{"compound": "intermetallic Sr2PdPtSn6", "space_group": "Amm2, orthorhombic", "method": "r²SCAN", "mean distance from Pt to its 5 nearest neighbours [Å]": 2.664}